DFT results

* monoclinic ZrO2 (P21/c), La on Zr's site next to a vacancy of O, charge -2, spin 1/2, on the O site with 3 Zr at a mean 2.09 Å, about C1 symmetry, nucleus: Zr with 6 O at 2.16 to 2.46 Å, with the most spin: DFT-HSE06 (remark: hardly checked against measurements for such a metal; the orbital term is left out, and may be large; the isotropic part lacks core polarization) ⁹¹Zr dipolar hyperfine term T (A∥ = a_iso + 2T) 12.9 MHz
* HZO (HfZrO4) (No. 7), V_{O}–W_{Hf} complex, polar orthorhombic phase, Hf and Zr in alternate (001) planes, charge +3, spin 1/2, on the O site with 2 Hf and 2 Zr at a mean 2.19 Å, about C1 symmetry, nucleus: Zr with 7 O at 2.03 to 2.32 Å, 3.4 Å from the atom with the most spin: DD-PBE0 on HSE06 geometries (remark: hardly checked against measurements for such a metal; the isotropic part lacks core polarization) ⁹¹Zr dipolar hyperfine term T (A∥ = a_iso + 2T) -1.50 MHz